Simulation summary

formula  system  method  Sn-N Wiberg bond order (bond to the leaving group)
second transition state in the aqueous cleavage of the Sn-N bond of Sn(OH)3-NHSn(OH)3 (a cluster model of the oxidised surface of a nitride of Sn) by HF2⁻  3 further explicit waters, etchant at 1 mol/L, a path on which the metal first binds the new group; at this point: Sn-F forms and H transfer  ωB97M-V/SMD//B3LYP-D4  0.53